Task: estimate the PET-OMat-S (machine-learned potential) result for V₄Fe₅Ga (space group P4/mmm, no. 123) (remark: without LO-TO splitting).
Answer: highest optical phonon frequency at Γ 318 cm-1

Task: estimate the PBEsol result for ScNb2O6 (space group P21/c) (remark: without LO-TO splitting).
Answer: highest optical phonon frequency at Γ 724 cm-1

Task: estimate the MACE-MPA-0 (machine-learned potential) result for ScCr₂Ga₄ (space group I4/mmm, no. 139) (remark: without LO-TO splitting).
Answer: highest optical phonon frequency at Γ 258 cm-1

Task: estimate the PBEsol result for CuZrP₂ (space group P4/nmm, no. 129) (remark: without LO-TO splitting).
Answer: highest optical phonon frequency at Γ 360 cm-1

Task: estimate the r2SCAN result for CoCu6Al (space group R-3m) (remark: without LO-TO splitting).
Answer: highest optical phonon frequency at Γ 307 cm-1

Q: What does MEAM (force field) give for Pt₅Ni₇ (space group C2/m, no. 12) (remark: without LO-TO splitting)?
A: The highest optical phonon frequency at Γ is 252 cm-1.

Task: estimate the PBEsol result for InGa₄Bi (space group P6/mmm, no. 191) (remark: without LO-TO splitting).
Answer: highest optical phonon frequency at Γ 133 cm-1

Q: What does PBEsol give for Pd₈InSn₂ (space group Immm, no. 71) (remark: without LO-TO splitting)?
A: The highest optical phonon frequency at Γ is 208 cm-1.

Task: estimate the PET-OMat-S (machine-learned potential) result for V₂Ni₁₃ (space group P-1, no. 2) (remark: without LO-TO splitting).
Answer: highest optical phonon frequency at Γ 282 cm-1

Q: What does PET-OMat-S (machine-learned potential) give for FeAlGe (space group P4/nmm, no. 129) (remark: without LO-TO splitting)?
A: The highest optical phonon frequency at Γ is 345 cm-1.

Task: estimate the SevenNet-l3i5 (machine-learned potential) result for Zr4Zn3Al (space group P4/mmm) (remark: without LO-TO splitting).
Answer: highest optical phonon frequency at Γ 312 cm-1

Task: estimate the PET-OMat-S (machine-learned potential) result for Mg₂Zn₃SSe₄ (space group Cm, no. 8) (remark: without LO-TO splitting).
Answer: highest optical phonon frequency at Γ 323 cm-1

Task: estimate the PBEsol result for IrNi₅ (space group Cm, no. 8) (remark: without LO-TO splitting).
Answer: highest optical phonon frequency at Γ 293 cm-1

Q: What does PET-OMat-S (machine-learned potential) give for WRhPt₃Ni (space group Cmcm, no. 63) (remark: without LO-TO splitting)?
A: The highest optical phonon frequency at Γ is 210 cm-1.

Q: What does PET-OMat-S (machine-learned potential) give for Cs₂Ni₃Te₄ (space group Fmmm, no. 69) (remark: without LO-TO splitting)?
A: The highest optical phonon frequency at Γ is 253 cm-1.

Task: estimate the MACE-MPA-0 (machine-learned potential) result for MgCd₃Se₃Te (space group P3m1, no. 156) (remark: without LO-TO splitting).
Answer: highest optical phonon frequency at Γ 233 cm-1